Computed values

half-Heusler YbNiSb / DFT (PBEsol) / elastic constant C44 25.79 GPa / Poisson's ratio (Hill average) 0.294 / longitudinal speed of sound in a polycrystal 3.718 km/s / transverse speed of sound in a polycrystal 2.010 km/s / elastic Debye temperature 244.1 K
KAlF₄ (space group I-4m2) / PET-MAD-S 1.6 (machine-learned potential) / elastic constant C44 8.95 GPa